* bixbyite Y2O3, F–Ca defect pair (F_O–Ca_Y), charge +1, spin 1/2, on the Y site with 6 O at a mean 2.28 Å, about C1 symmetry, nucleus: Y with 6 O at 2.16 to 2.55 Å, 2.55 Å from the atom with the most spin: HSE06 (remark: the isotropic part lacks core polarization) isotropic part of the ⁸⁹Y hyperfine tensor 9.13 MHz, A_dip(⁸⁹Y) (A∥ = A_iso + 2A_dip) -2.04 MHz